## NaLiFe2Bi2 intermetallic (P4mm)
MACE-MPA-0 (machine-learned potential) results
volume: 22 Å³ per atom

## GaAlBi2 (P-4m2)
LAK results
volume: 35 Å³ per atom

## Fe2Co5Cu3 (P3m1)
SevenNet-0 (machine-learned potential) results
volume: 11 Å³ per atom

## strontium hafnium zirconium oxide Sr3HfZr2O9 (P4/mmm), +1% strain applied along the [001] axis
PBEsol results
volume: 14 Å³ per atom

## ordered Hg0.8Mg0.2Te (Imm2)
vdW-DF-cx results
volume: 34 Å³ per atom

## iron magnesium sulfide FeMg3S8 (R-3), biaxial ε_∥ = -4.5%, (11-20) plane
PBEsol results
volume: 16 Å³ per atom

## chromium manganese telluride CrMnTe2 (P4/mmm)
r²SCAN results
volume: 24 Å³ per atom

## iridium hafnium vanadium oxide IrHf2VO8 (Cmm2)
r²SCAN results
volume: 11 Å³ per atom

## Nb3V2CN4 (Amm2), biaxial ε_∥ = +1.5%, (010) plane
r²SCAN results
volume: 10 Å³ per atom

## zirconium ruthenium cobalt germanide ZrRuCo5Ge6 (Cmm2), biaxial ε_∥ = -3%, (010) plane
MACE-MPA-0 (machine-learned potential) results
volume: 13 Å³ per atom

## Cs2LiSbI6 (Fm-3m)
r²SCAN results
volume: 43 Å³ per atom

## molybdenum niobium nitride Mo4Nb2N3 (C2/m)
MACE-MPA-0 (machine-learned potential) results
volume: 13 Å³ per atom

## ordered Hf0.25Ti0.75O2 (Cm), biaxial ε_∥ = +2.4%, (010) plane
PBEsol results
volume: 13 Å³ per atom

## RuNiGeSi (P2_1/m), biaxial ε_∥ = +1.5%, (010) plane
PBE results
volume: 14 Å³ per atom

## Ge5Sn3 (P3m1), -1% biaxial strain in the (11-20) plane
GFN1-xTB (tight binding) results
volume: 27 Å³ per atom

## Hg2Zn5S6Te (R3m)
Stillinger-Weber (force field) results
volume: 23 Å³ per atom